crystal  space group  case  method  remark  result
W₈Ta₂Hf  C2/m  -  DFT (PBEsol)  -  near-Fermi-level density of states (DOS, window half-width ≈ 0.4 eV) 0.511 states/eV per atom; G_VRH 111.6 GPa; Young's modulus E in the Hill approximation 294.6 GPa; ν_VRH 0.320; longitudinal sound velocity v_l (polycrystalline) 4.757 km s⁻¹; transverse sound velocity v_t of the polycrystalline aggregate 2.449 km s⁻¹
In₅SbS₄Te₅  P3m1  -  DFT (LDA)  -  near-Fermi-level density of states (DOS, window half-width ≈ 0.4 eV) 0.253 states/eV per atom
NbSeTe  P1  -  DFT (LDA)  -  near-Fermi-level density of states (DOS, window half-width ≈ 0.4 eV) 0.600 states/eV per atom
CuCo₉WTi  R3m  -  DFT (PBEsol)  -  near-Fermi-level density of states (DOS, window half-width ≈ 0.4 eV) 1.095 states/eV per atom; spin polarization near E_F -45.88 %; G_VRH 102.5 GPa; Young's modulus E in the Hill approximation 269.5 GPa; C11 395.7 GPa; C12 191.4 GPa
Co₃Ru₂Si₁₀  R3̄m  P = 7.5 GPa  DFT (r2SCAN)  -  near-Fermi-level density of states (DOS, window half-width ≈ 0.4 eV) 0.350 states/eV per atom
Ag₃TeSe₄  C2/m  42% unlike-species pairs, C2/m ordering  mBEEF  -  near-Fermi-level density of states (DOS, window half-width ≈ 0.4 eV) 0.430 states/eV per atom
Ti₂NaO₄  Fd3̄m  -  WC  -  near-Fermi-level density of states (DOS, window half-width ≈ 0.4 eV) 0.340 states/eV per atom; energy relative to the Pnma phase 28.62 meV per atom
Nb₄Ti₂ZrHfGe₄  Amm2  -  r2SCAN-L  -  near-Fermi-level density of states (DOS, window half-width ≈ 0.4 eV) 0.568 states/eV per atom
NbHfTe₄  P3̄m1  -  DFT (LDA)  -  near-Fermi-level density of states (DOS, window half-width ≈ 0.4 eV) 0.488 states/eV per atom
V₃BaO₈  C2/m  biaxial ε_∥ = +1%, (001) plane  BEEF-vdW  doubtful: the average over energy may be far from the value at the Fermi level itself, and can even change the other way  near-Fermi-level density of states (DOS, window half-width ≈ 0.4 eV) 0.280 states/eV per atom
AlIrO₄  Pmmn  -  AM05  -  near-Fermi-level density of states (DOS, window half-width ≈ 0.4 eV) 0.351 states/eV per atom
MoW₂NbSe₈  Imm2  -  rev-vdW-DF2  -  near-Fermi-level density of states (DOS, window half-width ≈ 0.4 eV) 0.360 states/eV per atom
Cu2SnTe3  Cmc21  -  BEEF-vdW  -  near-Fermi-level density of states (DOS, window half-width ≈ 0.4 eV) 0.301 states/eV per atom
GeSi₄C₇  Amm2  -  mBEEF  -  near-Fermi-level density of states (DOS, window half-width ≈ 0.4 eV) 0.195 states/eV per atom
Ti₂ZrHfAs₂  Cmcm  -  hybrid DFT (HSE06)  -  near-Fermi-level density of states (DOS, window half-width ≈ 0.4 eV) 0.415 states/eV per atom
TiMoCo6  P4/mmm  P4/mmm order with 67% unlike pairs  GAM  -  near-Fermi-level density of states (DOS, window half-width ≈ 0.4 eV) 1.205 states/eV per atom